Calculated properties

Ca3CoO6Sc (space group R-3c, no. 167), Sn-for-Co substitution, 1 in 4; HSE06 (remark: doubtful); theoretical largest spacing between adjacent energy levels near the Fermi level 1.313 eV
PtRh4Ta5 (space group P4/mmm, no. 123); AM05 (remark: doubtful: it includes the strain energy of another functional's geometry); ΔHf -0.51 eV atom⁻¹
Mg2ZnZr2 (space group I4/mmm, no. 139), (001) surface, 10.3 Å film; PBEsol; work function φ 2.97 eV
BaO6PtTe (space group P312, no. 149); PBEsol; elastic constant C13 59.78 GPa; elastic constant C33 117.7 GPa; elastic constant C44 36.12 GPa; Poisson's ratio from the Hill-averaged bulk and shear moduli 0.327; aggregate compressional wave velocity VP 4.787 km/s; transverse sound velocity vt of the polycrystalline aggregate 2.427 km/s